First-principles data

Task: estimate the PET-OMat-S (machine-learned potential) result for CsCl-type MnNi.
Answer: shear modulus (VRH average) 49.28 GPa, VRH Young's modulus 134.2 GPa, c11 184.1 GPa, c12 151.1 GPa, c44 98.37 GPa and VRH Poisson's ratio 0.362

Q: What does r2SCAN give for PdP2 [C2/c] (remark: doubtful: it includes the strain energy of another functional's geometry)?
A: The formation energy from the elements is -0.50 eV atom⁻¹.

Task: estimate the PBE result for B27 TiSi.
Answer: lowest zone-center optical phonon frequency (negative if imaginary) 166.6 cm^-1

Q: What does SevenNet-0 (machine-learned potential) give for TeSe [P63mc] (remark: doubtful: it relaxed to a cell whose proportions differ from the given one's by over 8%)?
A: The volume per atom is 43.3 Å³ per atom.